{"compound": "BeZnSeTe", "space_group": "#156", "method": "r²SCAN+D3(BJ)", "direction-averaged hole mass mh (harmonic mean) [m_e]": 0.354}
{"compound": "HfGeTi₂O₈", "space_group": "#25", "system": "-2% isotropic strain within the (001) plane", "method": "r²SCAN+rVV10", "remark": "doubtful", "direction-averaged hole mass mh (harmonic mean) [m_e]": 2.367}
{"compound": "Cs₂PbSnI₆", "space_group": "#26", "system": "-0.75% isotropic strain within the (001) plane", "method": "PBE", "remark": "doubtful", "direction-averaged hole mass mh (harmonic mean) [m_e]": 0.667}
{"compound": "YAgSTe", "space_group": "Pmm2", "system": "-2% biaxial strain in the (001) plane", "method": "GLLB-SC", "direction-averaged hole mass mh (harmonic mean) [m_e]": 0.613}
{"compound": "CdMgSSe", "space_group": "#156", "system": "+1% isotropic strain within the (11-20) plane", "method": "PBE", "direction-averaged hole mass mh (harmonic mean) [m_e]": 0.427, "strain-induced change in total energy [meV/atom]": 1.053, "mean biaxial stress (tension positive) [GPa]": 0.735}
{"compound": "ZnSnPAs", "space_group": "P3m1", "method": "rSCAN", "remark": "doubtful: the gap is so narrow that the bands may be inverted", "direction-averaged hole mass mh (harmonic mean) [m_e]": 0.138}
{"compound": "Hf₃ZrO₈", "space_group": "#1", "system": "+1.5% isotropic strain within the (001) plane", "method": "r²SCAN", "direction-averaged hole mass mh (harmonic mean) [m_e]": 1.775, "mean biaxial stress (tension positive) [GPa]": 6.997}
{"compound": "CuAuRe₂O₈", "space_group": "#82", "method": "PBE", "remark": "doubtful", "direction-averaged hole mass mh (harmonic mean) [m_e]": 2.763}
{"compound": "Mg2Cd2Te3Se", "space_group": "C2", "system": "-1.5% biaxial strain in the (001) plane", "method": "PW91", "direction-averaged hole mass mh (harmonic mean) [m_e]": 0.301}
{"compound": "TiO₂", "space_group": "#227", "measured": "TiO2 (anatase, I41/amd): hole mass 0.8 m_e", "method": "PBE+U", "remark": "doubtful", "direction-averaged hole mass mh (harmonic mean) [m_e]": 1.441}
{"compound": "LiScS2", "space_group": "R3m", "method": "optB88-vdW", "remark": "doubtful", "direction-averaged hole mass mh (harmonic mean) [m_e]": 1.593}
{"compound": "GaIn₃O₆", "space_group": "#8", "method": "PBE", "remark": "doubtful", "direction-averaged hole mass mh (harmonic mean) [m_e]": 1.458}